First-principles data

* rhombohedral MnPt<sub>7</sub>N<sub>16</sub> (No. 148): HSE06 hybrid DFT theoretical VBM–CBM gap 1.21 eV
* orthorhombic Na<sub>2</sub>MgSi<sub>2</sub>O<sub>6</sub> (No. 43): r2SCAN meta-GGA theoretical VBM–CBM gap 5.09 eV